First-principles data

[r2SCAN+rVV10] TiN/o-Hf0.5Zr0.5O2/TiN stack in short circuit ((001)-oriented Pca2_1 film, Ti-terminated (111) electrodes), 8 cation planes thick, ordered alloy, rock-salt TiN strained to fit the film, abrupt single-domain model, polarization counted from cubic fluorite, polarized from bottom to top, with one added O atom between cation planes 7 and 8 from the bottom, one per 79 Å², neutral cell (remark: not checked against measurements; the added atom left the layer that it was put in; the film became distorted at an interface): relaxed separation between the added O and the closest Zr = 2.11 Å, distance from the added O to the nearest O (after relaxation) = 2.35 Å, relaxed separation between the added O and the closest Hf = 2.08 Å